Formula, Case, Method, Remark, Result
O vacancy near the amorphous SiO2/β-Ga2O3(-201) interface, "5.1 Å into the amorphous SiO2 from interface 1, total charge 0, reaction: Si-Si + HF → Si-F + H-Si", HISS, one path at one site in one model; an end point may not be fully relaxed; not checked against measurements, ΔEIS vs. neutral site + HF(g) 0.19 eV; saddle-point energy relative to the neutral site and HF at infinite separation 1.77 eV; relative energy of the final state (zero: separated neutral site and HF gas molecule) -1.53 eV
regular gallium–oxygen bond near the interface of SiO2 on the polar faces of GaN, "0.0 Å into the GaN from interface 1, the Ga face, (0001), of GaN against SiO2, total charge 0, reaction: among the atoms of Ga-O + HF, a step that breaks Ga-O, Ga-F and O-H and forms Ga-F, Ga-O and O-H", r²SCAN, one path at one site in one model; may include a change elsewhere in the stack; not checked against measurements, ΔEIS vs. neutral site + HF(g) -1.11 eV; relative energy of the final state (zero: separated neutral site and HF gas molecule) -1.76 eV
a regular Si-Ge bond near the interface of SiO2 on Ge(001), "0.2 Å into the amorphous SiO2 from interface 2, total charge 0, reaction: Si-Ge + HF → Si-F + H-Ge", HSE, one path at one site in one model; an end point may not be fully relaxed; the path dips below its start; not checked against measurements, ΔEIS vs. neutral site + HF(g) -0.06 eV
intact Si–O bond close to the SiO2/polar-face 4H-SiC interface in model 3, "0.2 Å into the amorphous SiO2 from interface 1, the Si face, (0001), of 4H-SiC against SiO2, total charge 0, reaction: Si-O + HF → Si-F + H-O", HSE, one path at one site in one model; not checked against measurements, ΔEIS vs. neutral site + HF(g) 0.03 eV; saddle-point energy relative to the neutral site and HF at infinite separation 0.82 eV; relative energy of the final state (zero: separated neutral site and HF gas molecule) -0.79 eV